Simulation summary

Compound, System, Theory, Ti–O nearest-neighbour bond length for charge +3 [Å], Ti–O nearest-neighbour bond length for charge +2 [Å], Ti–O nearest-neighbour bond length for charge +1 [Å], Ti–O nearest-neighbour bond length for charge 0 [Å]
rocksalt magnesia, Ti interstitial, r2SCAN, 1.93, 1.84, 1.98, 1.77